An H atom (of a hydroxyl; nearest O at 0.984 and 1.92 Å; its O has Zn at 2.01 Å (which has 4 O), In at 2.21 Å (6 O), In at 2.22 Å (6 O)) at interstitial H (charge +1; as a hydroxyl; nearest metals Zn at 2.4 Å, Ga at 2.5 Å, In at 2.7 Å, In at 2.7 Å and In at 3.0 Å) in amorphous In-Ga-Zn-O (In:Ga:Zn = 5:1:6) was studied in LAK on r2SCAN geometries (remark: such values missed their lab check, which had only other elements; a learned potential made the glass; includes a lasting rearrangement of the glass), where its ²H quadrupole coupling constant C_Q equals 0.237 MHz and its EFG tensor asymmetry equals 0.02.
Within rev-vdW-DF2 with spin-orbit coupling, a 3-layer stack of α-In2Se3-type In2S3 (fourfold side up) in AcBbA BaCcB CbAaC stacking (site order: bottom to top, uppercase = anion) (remark: not checked against measurements; rough, as the gap is nearly or fully closed) is found to have an avg. ESP at layer 2 atoms minus avg. ESP at layer 1 atoms (bottom-up numbering) of 711.8 mV and an avg. ESP at layer 3 atoms minus avg. ESP at layer 2 atoms (bottom-up numbering) of 741.8 mV.
A metal with a share of the trapped electrons at an O vacancy holding one H (charge -1; with two electrons trapped on metals) in amorphous In2O3 (a-In2O3) was studied in r2SCAN ΔSCF (remark: not checked against measurements; a learned potential made the glass; without the cell's charged background, about 0.2 eV higher per unit of positive charge; most sites may ionize in a larger cell; some sites aren't minima in HSE06; some sites include a lasting rearrangement of the glass; most sites are probably less stable than at charge +1), where its average In 3d binding energy shift for 17 sites occupied by In, with respect to the In average in the defect-free film equals -0.31 eV, its In 3d BE shift vs. the defect-free film's In mean (lowest of 17 In sites) equals -0.73 eV, its maximum ΔE_B(In 3d) over 17 In-occupied sites, referenced to the mean for In in the defect-free film equals 0.10 eV, its mean In 3d core-level binding-energy shift over the 3 sites bonded to 3 O (relative to the In mean in the defect-free film) equals -0.39 eV, its mean In 3d core-level binding-energy shift over the 8 sites bonded to 4 O (relative to the In mean in the defect-free film) equals -0.36 eV and its mean In 3d core-level binding-energy shift over the 5 sites bonded to 5 O (relative to the In mean in the defect-free film) equals -0.22 eV.
A magnesium atom occupying an aluminum lattice site next to a magnesium atom occupying an aluminum lattice site in α-Al2O3 (R-3c, no. 167) (charge 0, spin 1, about Ci symmetry, nucleus: Al with 6 O at 1.83 to 1.98 Å, 1.96 Å from the atom with the most spin, mean of 2 alike) was studied in DD-PBE0 on HSE06 geometries (remark: the isotropic part lacks core polarization), where its isotropic hyperfine parameter a for ²⁷Al equals -6.71 MHz and its axial part b of the aluminum-27 hyperfine interaction (A∥ = A_iso + 2b) equals 0.57 MHz.